DFT results

GLLB-SC predicts that Br1 Cl1 Ge1 (space group C2/m) has an electron effective mass of 0.53 m_e.

PET-OMat-S (machine-learned potential) gives Ca1 Pt1 Sn1 (space group P2_13) a lowest zone-centre optic mode frequency (negative when imaginary) of 32.34 1/cm.

PET-OMat-S (machine-learned potential) gives La4 O8 Pt1 (space group Cmmm) (at 3 gigapascals) an average volume per atom of 14.4 A^3/atom.

MACE-MPA-0 (machine-learned potential) gives Zr2Fe2In (space group P4/mbm) a Hill-averaged shear modulus G_H of 47.86 GPa, a Hill-averaged Young's modulus of 122.2 GPa, a c11 of 159.4 GPa, a c12 of 58.81 GPa, a c13 of 73.14 GPa and a c33 of 102.7 GPa.

r2SCAN+SOC gives Ca1 Pd1 Sb1 (space group P6_3/mmc) a formation energy of -0.95 eV per atom.

SOGGA predicts that Ir1 Li1 O6 Si2 (space group R3) has a formation energy of -1.94 eV per atom.

DFT-PBEsol predicts that Be3 Mg3 Se5 Te1 (space group P3m1) has a directionally averaged hole effective mass (harmonic mean) of 0.403 m_e, a Hill-averaged shear modulus G_H of 21.96 GPa, a Hill-averaged Young's modulus of 58.32 GPa, a c11 of 89.70 GPa and a c12 of 36.62 GPa.

DFT-PBEsol predicts that Ru6Al4SiGe (space group C2/m) (+1% uniaxial strain along [100]) has an average volume per atom of 13.1 A^3/atom.

hybrid DFT (HSE06) gives Al1 Co3 Sc2 (space group P6_3/mmc) (remark: doubtful: a missing or small moment may come from starting with too little spin, or none) an incompressibility of 143 GPa.

DFT (LDA) gives Ag2Al5 (space group C2/m) a near-Fermi-level density of states (DOS, window half-width ≈ 0.2 eV) of 0.374 states/eV per atom.

Stillinger-Weber (force field) predicts that Hg1 Se4 Zn3 (space group Pmm2) has an average volume per atom of 24.0 A^3/atom.

HLE17 gives WCl6 (space group R-3) (at 4.5 GPa) a directionally averaged hole effective mass (harmonic mean) of 0.932 m_e.

DFT-PBEsol predicts that AuCu5Sn6 (space group C2/m) (+2.25% shear strain between [001] and [010]) has a mean nearest-neighbor separation of 2.583 angstrom, a shortest bond length from Cu to its first coordination sphere of 2.483 angstrom and a longest Cu bond length in the first coordination shell of 2.786 angstrom.

Measurements on unstrained SiC (3C, F-43m) find a hole mass of 0.45 m_e. AM05 gives 3C-SiC (space group F-43m) (+2% biaxial strain in the (111) plane, other dimensions held) a directionally averaged hole effective mass (harmonic mean) of 0.507 m_e, a total energy per atom referenced to zero strain of 14.52 meV atom⁻¹ and an average of the two in-plane principal stresses (tension taken as positive) of 11.07 GPa.

r2SCAN+D3(BJ) gives CCl4 (space group Fdd2) a lattice parameter a of 10.54 angstrom, a lattice parameter b of 18.70 angstrom, a unit cell dimension c of 5.298 angstrom, a ρ_calc of 1.958 g cm⁻³ and a mean nearest-neighbor separation of 1.768 angstrom.

hybrid DFT (HSE06) gives Ag1 Na2 S6 Tl3 (space group C2/m) ((001) biaxial strain, ε_∥ = +2.25%, ε_⊥ = 0) a calculated E_g of 0.87 eV.